Compound	Case	Theory	Remark	Height of the only peak in the O K-edge absorption cross-section [Mb]
amorphous InGaZnO4 of low density (5.53 g/cm³)	O atom (neighbours Ga at 1.82 Å (which has 4 O), Zn at 1.98 Å (5 O), In at 2.14 Å (4 O); 2.4 Å from the defect) at an O vacancy (charge 0; the missing O was bonded to 1 In and 2 Ga; nearest metals Ga at 1.6 Å, In at 1.7 Å, Ga at 2.5 Å, Zn at 3.0 Å and Ga at 3.5 Å), 1 eV broadening, energy scale calibrated to ZnO's measured peak	r2SCAN with a full core hole	not checked against measurements; a learned potential made the glass	1.25